Q: What does DFT (r2SCAN) give for an O atom (bonded to 1 In, 2 Ga and 1 Zn; 3.14 Å from the defect) at interstitial H (charge -1; as H on metal; nearest metals Zn at 1.7 Å, Ga at 1.8 Å, Zn at 2.2 Å, Ga at 2.9 Å and Ga at 3.1 Å) in amorphous InGaZnO4 of low density (5.53 g/cm³) (remark: such values missed their lab check; a learned potential made the glass; usually not the lowest form at this charge)?
A: The electric quadrupole coupling constant C_Q of the O-17 nucleus is 2.83 MHz and the η_Q is 0.82.